crystal  symmetry  functional  result  experiment
monoclinic Er2Al3Si2  No. 12  r²SCAN  reflectance (450 nm) 58 %; reflectance (550 nm) 57 %; reflectance (633 nm) 57 %; reflectance (650 nm) 57 %  -
rhombohedral BiCrO3  No. 160  r2SCAN+U  net moment 0.00 μB per atom  BiCrO3 (C2/c): saturation moment per atom = 0.01 μB (in a saturating field, approximate weak net moment of antiferromagnet, below 120 K)
tetragonal TiTaAu  No. 129  r²SCAN  bulk modulus 169 GPa  -
orthorhombic BaZnO2  No. 63  r2SCAN with spin–orbit coupling  valence spin splitting 0.00 meV; valence spin splitting coefficient α 0.00 eV Å; conduction spin splitting 0.00 meV; conduction spin splitting coefficient α 0.00 eV Å  -